Simulation summary

Mo5O18Sm6W (P2_1), neutral vacancy on the molybdenum sublattice, Mo-rich chemical potentials
functional: r2SCAN+U
formation energy: 0.33 eV

Ca3MgCdSb2Te2 (R3m), neutral Te vacancy, Te-rich
functional: r2SCAN+rVV10
formation energy: 4.64 eV